[BEEF-vdW] SrCa2C3S (P2_1, no. 4): magnetization M = 0.00 μ_B/atom
[r2SCAN meta-GGA] Sr2IrTaO6 (P21/c): magnetization M = 0.00 μ_B/atom